Simulation summary

Within r2SCAN+rVV10 with HSE06 band edges, a cubic LiF(100)/tetragonal ZrO2(001) stack is found to have a hole barrier from the film into the substrate of -1.70 eV and an electron barrier from the substrate into the film of 4.45 eV.
Within r2SCAN+rVV10 with HSE06 band edges, a trigonal Se(10-10)/tetragonal AlGaAs2(100) [zincblende (110)] stack is found to have a hole barrier from the film into the substrate of 0.156 eV and an electron barrier from the substrate into the film of -0.0188 eV.
Pnma Co2Si(100) on C2/m Ca3V2O8(100) was studied in r2SCAN+rVV10 (remark: this method failed a lab check: work of separation), where its interface separation energy equals 1.67 J m⁻².
Within r2SCAN+rVV10, tetragonal HfSiO4(101) covered by cubic CdTe(110) is found to have an interface separation energy of 0.458 J m⁻², a d_min (film–substrate) of 2.35 Å and an interface dipole barrier of 0.375 eV.
a cubic Ge(100)/tetragonal Ba3In2O6(001) stack was studied in r2SCAN+rVV10 with HSE06 band edges, where its hole barrier from the film into the substrate equals 2.25 eV and its electron barrier from the substrate into the film equals 0.810 eV.
hexagonal InGaO3(0001) covered by cubic Tl2PtCl6(111) was studied in r2SCAN+rVV10, where its interface separation energy equals 0.307 J m⁻², its d_min (film–substrate) equals 2.87 Å and its interface dipole barrier equals 0.0305 eV.
Within r2SCAN+rVV10 with HSE06 band edges, a cubic SrTiO3(110)/cubic Cu3VSe4(110) stack, lattice match 2 is found to have a hole barrier from the film into the substrate of -2.25 eV and an electron barrier from the substrate into the film of -0.616 eV.
Within r2SCAN+rVV10 with HSE06 band edges, P41212 SiO2(101) on P63/mmc WSe2(0001) is found to have a hole barrier from the film into the substrate of -4.41 eV and an electron barrier from the substrate into the film of 1.73 eV.
orthorhombic Ag3Sn(001) covered by orthorhombic Ni2Si(001) was studied in r2SCAN+rVV10, where its interface separation energy equals 2.53 J m⁻², its d_min (film–substrate) equals 2.57 Å and its V_CPD equals 0.311 eV.
cubic BeSe(110) with a cubic Cu(110) overlayer was studied in r2SCAN+rVV10 with HSE06 band edges (remark: this method failed a lab check: a barrier's change between two metals on one substrate), where its n-type Schottky barrier height equals 1.55 eV and its p-type Schottky barrier height equals 1.78 eV.
Pt(111) on BeO(11−20) (wurtzite structure) was studied in r2SCAN+rVV10, where its interlayer distance at the interface equals 2.27 Å.
orthorhombic Ba3GeO(010) with a hexagonal Pd2Ge(10-10) overlayer was studied in r2SCAN+rVV10 with HSE06 band edges (remark: this method failed a lab check: a barrier's change between two metals on one substrate), where its n-type Schottky barrier height equals 0.723 eV and its p-type Schottky barrier height equals -0.142 eV.